Simulation summary

Q: What does r2SCAN give for the magnesium cobalt silicide MgCoSi₂ (Cmcm)?
A: The partial DOS of Co 3d states at E_F per eV and Co atom is 0.54 and the partial DOS of Si 3p states at E_F per eV and Si atom is 0.26.

Task: estimate the r2SCAN result for the Zr-Ni-Pt compound Zr₄NiPt (I422) (remark: metallic, and in good metals electrons carry most of the heat).
Answer: bulk-to-shear modulus ratio 7.02, speed of longitudinal sound waves 4.27 km s⁻¹, shear wave velocity 1.48 km s⁻¹, mean sound speed 1.68 km s⁻¹, characteristic Debye temperature Θ 186 K and κ_ph,min 0.56 W/(m·K)

Task: estimate the r2SCAN result for Y₅GeSe₄ (I4/m).
Answer: enthalpy of formation -1.91 eV per atom

Task: estimate the r2SCAN result for the V-Mn-Ni compound V₆Mn₅Ni (Immm).
Answer: average Bader charge of V 0.67 e, average Bader charge of Mn -0.60 e and average Bader charge of Ni -1.03 e

Q: What does r2SCAN give for Ca2CoH5 (I4mm)?
A: The in-plane (ab) hole effective mass is 1.9 m₀ and the effective mass of holes in the c direction is 1.2 m₀.

Task: estimate the r2SCAN result for the Rh-Cu-Al compound RhCu₃Al₆ (Pnnm).
Answer: 4d orbital population per Rh atom (occupied states) 8.6, occupied Rh 4d band center relative to the Fermi level -3.62 eV, 3d orbital population per Cu atom (occupied states) 9.7, occupied Cu 3d band center relative to the Fermi level -4.06 eV, 3p orbital population per Al atom (occupied states) 2.3 and occupied Al 3p band center relative to the Fermi level -4.12 eV

Q: What does r2SCAN give for ZrFeP (P4/nmm)?
A: The intraband plasma frequency is 2.25 eV, the root-mean-square Fermi velocity is 3.14 ×10⁵ m/s, the product of electrical resistivity ρ and carrier mean free path λ is 33.2 ×10⁻¹⁶ Ω m², the smallest principal plasma frequency is 2.00 eV, the maximum plasma frequency is 2.36 eV and the ρ × λ (best axis) is 29.8 ×10⁻¹⁶ Ω m².

Q: What does r²SCAN+rVV10 shifted to the HSE06 gap give for C₁₂H₉Cl₄N₂O₂ (P1̄)?
A: The long-wavelength refractive index is 2.13, the clamped-ion dielectric permittivity ε(∞) is 4.54, the refractive index at a wavelength of 589 nm is 1.93, the long-wavelength refractive-index anisotropy is 0.658, the double refraction for 589 nm light is 0.981 and the optical absorption edge at 1 μm⁻¹ (direct transitions only) is 1.27 eV.